[r²SCAN] indium gallium oxide (amorphous, 1 In per 1 Ga), O atom (bonded to 3 In; 2.45 Å from the defect) at an O vacancy (charge +2; the missing O was bonded to 3 In and 1 Ga; nearest metals In at 2.4 Å, In at 2.4 Å, Ga at 2.5 Å, In at 2.6 Å and Ga at 3.1 Å) (remark: not checked against measurements; a learned potential made the glass; includes a lasting rearrangement of the glass; without the cell's charged background, about 0.2 eV higher per unit of positive charge; with the core hole its sign may differ): initial-state O 1s binding energy relative to the average for oxygen in the defect-free film = -0.03 eV, ΔEB(O 1s, initial state) with respect to the same site in the defect-free cell = 0.46 eV
[r²SCAN] a-InGaZnO (In:Ga:Zn = 2:3:1), O atom (neighbours Ga at 1.84 Å (which has 4 O), Ga at 1.91 Å (5 O), In at 2.37 Å (5 O), In at 2.39 Å (6 O); 3.91 Å from the defect) at an O vacancy holding one H (charge -1; as H on metal; the missing O was bonded to 2 In, 1 Ga and 1 Zn; nearest metals In at 1.7 Å, Zn at 2.2 Å, Ga at 2.3 Å, In at 3.1 Å and Ga at 3.4 Å) (remark: not checked against measurements; a learned potential made the glass; it may ionize in a larger cell; metals trap two of the electrons, and in HSE06 such forms are almost never as stable as charge +1; without the cell's charged background, about 0.2 eV higher per unit of positive charge; with the core hole its sign may differ): initial-state O 1s binding energy relative to the average for oxygen in the defect-free film = 0.35 eV, ΔEB(O 1s, initial state) with respect to the same site in the defect-free cell = 0.41 eV
[r²SCAN] amorphous In-Ga-Zn oxide (In:Ga:Zn = 1:3:6), O atom (of a hydroxyl; neighbours Zn at 1.96 Å (which has 4 O), Zn at 2.01 Å (4 O); H at 0.969 Å; 0.97 Å from the defect) at interstitial H (charge -1; as a hydroxyl; nearest metals Ga at 2.3 Å, Zn at 2.3 Å, Zn at 2.6 Å, Zn at 2.7 Å and Zn at 2.8 Å) (remark: not checked against measurements; a learned potential made the glass; metals trap two of the electrons, and in HSE06 such forms are almost never as stable as charge +1; without the cell's charged background, about 0.2 eV higher per unit of positive charge; with the core hole its sign may differ): initial-state O 1s binding energy relative to the average for oxygen in the defect-free film = -0.24 eV, ΔEB(O 1s, initial state) with respect to the same site in the defect-free cell = -0.43 eV
[r²SCAN] gallium zinc oxide (amorphous, 2 Ga per 1 Zn), O atom (bonded to 3 Ga; 3.45 Å from the defect) at an O vacancy (charge +2; the missing O was bonded to 2 Ga and 1 Zn; nearest metals Ga at 1.8 Å, Zn at 2.3 Å, Ga at 2.4 Å, Ga at 3.1 Å and Ga at 3.1 Å) (remark: not checked against measurements; a learned potential made the glass; without the cell's charged background, about 0.2 eV higher per unit of positive charge; with the core hole its sign may differ): initial-state O 1s binding energy relative to the average for oxygen in the defect-free film = 0.40 eV, ΔEB(O 1s, initial state) with respect to the same site in the defect-free cell = -0.18 eV